First-principles data

tetragonal Ba5Nb6O18 (#123)
functional: DFT-r2SCAN
magnetization M: 0.00 μ_B/atom

Mo4CoIr3 (Pmm2)
functional: DFT-r2SCAN
compression modulus: 294 GPa

monoclinic IrMo8O32Sc7 (#12)
functional: DFT-HSE06
theoretical density: 5.46 g cm⁻³
signed distance to the hull of all other phases (positive above): 141 meV atom⁻¹

LiMg4Pd2Pt4Tl (P4/nmm)
functional: DFT-r2SCAN
formation energy per atom: -0.70 eV/atom

hexagonal Ag2B2NaPt6Y (#191)
functional: DFT-r2SCAN
theoretical density: 12.68 g cm⁻³
signed distance to the hull of all other phases (positive above): 24 meV atom⁻¹
cohesive energy E_c: 5.38 eV/atom
Fermi-level density of states: 0.25 per eV per atom

Ti3Au2B4 (P-3m1), (0001) surface
functional: DFT-r2SCAN
adsorption energy of the undissociated H2O molecule with the r²SCAN meta-GGA: -0.26 eV

Ti5Re2O14 (P21/c), (21-1) surface
functional: DFT-r2SCAN
specific surface energy: 0.94 J m-2

tetragonal Fe4SiSnTi2 (#123), (110) surface
functional: DFT-r2SCAN
remark: may be polar
specific surface energy: 2.19 J m-2

W7TcSi2 (Pmma)
functional: DFT-r2SCAN
magnetization M: 0.00 μ_B/atom

tetragonal HfO4Th (#88)
functional: r²SCAN+rVV10
theoretical density: 9.88 g cm⁻³
signed distance to the hull of all other phases (positive above): 79 meV atom⁻¹
cohesive energy E_c: 8.05 eV/atom

cubic AlMn2O8Sc3 (#212)
functional: r²SCAN+U, with HSE06's ε∞
static dielectric constant: 13.3

Mg3Ga8Al2Sn3P16 (P-42c)
functional: DFT-HSE06
computed minimum direct band gap: 2.19 eV
computed band-gap energy (incl. SOC): 2.16 eV